formula	symmetry	theory	remark	result
BeMnO2	P41212	r2SCAN+U	-	max. atomic moment 4.00 μ_B; saturation magnetisation μ_0M_s 0.00 T; energy advantage of parallel spin alignment over the best alternative arrangement -140 meV per magnetic atom
NiCoSnO5	Cc	r2SCAN+U+rVV10	the magnetic order is undecided	max. atomic moment 2.83 μ_B; saturation magnetisation μ_0M_s 0.00 T; energy advantage of parallel spin alignment over the best alternative arrangement -32 meV per magnetic atom
LuMgTiH7	P4mm	r2SCAN+rVV10	-	max. atomic moment 0.66 μ_B; saturation magnetisation μ_0M_s 0.00 T; unsigned degree of spin polarisation at EF 0.00 %; energy advantage of parallel spin alignment over the best alternative arrangement -73 meV per magnetic atom
NbPTe3Se	P-1	r2SCAN+rVV10	the magnetic order is undecided	max. atomic moment 0.27 μ_B; saturation magnetisation μ_0M_s 0.00 T; unsigned degree of spin polarisation at EF 0.00 %; energy advantage of parallel spin alignment over the best alternative arrangement -3 meV per magnetic atom
ErFe3N4	I-42m	r²SCAN	4f moments left out	max. atomic moment 3.22 μ_B; saturation magnetisation μ_0M_s 0.16 T; unsigned degree of spin polarisation at EF 64 %
Cr2Se2S	P21/m	r2SCAN+rVV10	-	max. atomic moment 2.89 μ_B; saturation magnetisation μ_0M_s 0.00 T; energy advantage of parallel spin alignment over the best alternative arrangement -13 meV per magnetic atom
CaTi5Ag	P6/mmm	r²SCAN	-	max. atomic moment 1.10 μ_B; saturation magnetisation μ_0M_s 0.00 T; unsigned degree of spin polarisation at EF 0.00 %; energy advantage of parallel spin alignment over the best alternative arrangement -32 meV per magnetic atom
Fe2MoO6	Cmc21	r2SCAN+U	-	max. atomic moment 3.67 μ_B; saturation magnetisation μ_0M_s 0.00 T; energy advantage of parallel spin alignment over the best alternative arrangement -178 meV per magnetic atom
Ba5C2F2	C2/m	r²SCAN	the magnetic order is undecided	max. atomic moment 0.23 μ_B; saturation magnetisation μ_0M_s 0.00 T; unsigned degree of spin polarisation at EF 0.00 %; energy advantage of parallel spin alignment over the best alternative arrangement -2 meV per magnetic atom
CaRu2O5	Pnma	HSE06	-	max. atomic moment 0.77 μ_B; saturation magnetisation μ_0M_s 0.00 T
Sc3RhB2	Pnma	r²SCAN	the magnetic order is undecided	max. atomic moment 0.20 μ_B; saturation magnetisation μ_0M_s 0.10 T; unsigned degree of spin polarisation at EF 17 %
GeMo2O6	Pnnm	r2SCAN+U	-	max. atomic moment 1.04 μ_B; saturation magnetisation μ_0M_s 0.00 T; energy advantage of parallel spin alignment over the best alternative arrangement -44.8 meV per magnetic atom
MgCoS2	R3m	r²SCAN	-	max. atomic moment 2.35 μ_B; saturation magnetisation μ_0M_s 0.00 T; energy advantage of parallel spin alignment over the best alternative arrangement -81.2 meV per magnetic atom
ZrNb3Fe8	P3m1	r²SCAN	-	max. atomic moment 2.65 μ_B; saturation magnetisation μ_0M_s 1.16 T; unsigned degree of spin polarisation at EF 40 %; energy advantage of parallel spin alignment over the best alternative arrangement 14 meV per magnetic atom
CoMn2S3	Cc	r2SCAN+rVV10	-	max. atomic moment 4.07 μ_B; saturation magnetisation μ_0M_s 0.00 T; energy advantage of parallel spin alignment over the best alternative arrangement -230 meV per magnetic atom
SrNi2(PO4)2	R-3	r2SCAN+U	-	max. atomic moment 1.72 μ_B; saturation magnetisation μ_0M_s 0.00 T; energy advantage of parallel spin alignment over the best alternative arrangement -6 meV per magnetic atom